First-principles data

Task: estimate the transition-state theory on rev-vdW-DF2//r²SCAN+rVV10 result for the reaction Ru(PhEt)(Et-chd) → Ru(PhEt)* + Et-chd* (Ru(PhEt)(Et-chd) = (1-ethyl-1,4-cyclohexadiene)(ethylbenzene)ruthenium) on bare ruthenium(0001) (lateral cell area 1.01 nm², under 10 Pa of gas) (remark: this method missed its lab check on sticking probabilities; a higher saddle may lie on the way; crowded by its periodic images; the adsorbed molecule has a nearly broken bond).
Answer: lg(r_net / s⁻¹) per site, competing pathways excluded, T = 150 °C -0.3, lg(r_net / s⁻¹) per site, competing pathways excluded, T = 250 °C 2.5, lg(r_net / s⁻¹) per site, competing pathways excluded, T = 350 °C 3.9 and lg(r_net / s⁻¹) per site, competing pathways excluded, T = 450 °C 4.0

Task: estimate the r²SCAN with HSE06 band edges result for a Fe_i center in cubic In2O3 (remark: a lower state may be missing; a charge may not be stable; the carriers may be the host's own; a further charge may be stable).
Answer: q_max (stable charge states) 4 e